Calculated properties

a-InGaZnO4 (low density, 4.75 g/cc), O atom (bonded to 1 In and 2 Zn; 3.71 Å from the defect) at interstitial H (charge -1; as a hydroxyl; nearest metals Zn at 2.5 Å, Zn at 2.5 Å, Zn at 3.2 Å, Ga at 3.6 Å and In at 3.6 Å)
functional: r²SCAN
remark: not checked against measurements; a learned potential made the glass; metals trap two of the electrons, and in HSE06 such forms are almost never as stable as charge +1; without the cell's charged background, about 0.2 eV higher per unit of positive charge; with the core hole its sign may differ
initial-state O 1s binding energy relative to the average for oxygen in the defect-free film: -0.40 eV
initial-state O 1s core-level binding energy shift relative to the same atom in the defect-free structure: -0.33 eV

amorphous In-Ga-Zn-O (In:Ga:Zn = 2:1:1), O atom (bonded to 4 In; 3.89 Å from the defect) at an O vacancy holding one H (charge +1; as H on metal; the missing O was bonded to 3 In and 1 Ga; nearest metals In at 2.0 Å, Ga at 2.0 Å, In at 2.7 Å, In at 3.3 Å and Ga at 3.6 Å)
functional: r²SCAN
remark: not checked against measurements; a learned potential made the glass; without the cell's charged background, about 0.2 eV higher per unit of positive charge; with the core hole its sign may differ
initial-state O 1s binding energy relative to the average for oxygen in the defect-free film: 0.04 eV
initial-state O 1s core-level binding energy shift relative to the same atom in the defect-free structure: 0.06 eV